{"formula": "PF5", "sg": "P63/mmc, hexagonal", "case": "pressure: 1 GPa", "xc": "r2SCAN+D3(BJ)", "lowest zone-centre optic mode frequency (negative when imaginary) [cm^-1]": 47.60}
{"formula": "Cu2NiSiO4", "sg": "P2/m, monoclinic", "case": "+0.8% strain applied along the [001] axis", "xc": "r2SCAN meta-GGA", "lowest zone-centre optic mode frequency (negative when imaginary) [cm^-1]": 89.93}
{"formula": "RbIF", "sg": "I4/mmm", "case": "on the lattice of CsIF", "xc": "DFT (PBEsol)", "lowest zone-centre optic mode frequency (negative when imaginary) [cm^-1]": 23.07}
{"formula": "Zn2GaAl3O8", "sg": "R-3m, rhombohedral", "xc": "r2SCAN meta-GGA", "lowest zone-centre optic mode frequency (negative when imaginary) [cm^-1]": 186.1, "orientation-averaged phonon thermal conductivity at 300 K [W m-1 K-1]": 26.34, "κ_lat ⊥ c at 300 K [W m-1 K-1]": 25.67, "lattice thermal conductivity in the c direction at 300 K [W m-1 K-1]": 27.68, "direction-averaged lattice contribution to the thermal conductivity at 300 K with every element isotopically pure [W m-1 K-1]": 26.98}